| Compound | Space group | Case | Method | Near-Fermi-level density of states (DOS, window half-width ≈ 0.4 eV) [states/eV per atom] |
|---|---|---|---|---|
| Rh$_5$MoV$_4$ | P4/mmm, No. 123 | Nb substituting for vanadium (Nb$_\text{V}$) (site 2 of 2), 12.5% Nb-doped | MGGAC | 0.968 |
| rocksalt ScSe | - | Ta substituting for Sc (Ta$_\text{Sc}$), 1 of 16 replaced | rev-vdW-DF2 | 0.628 |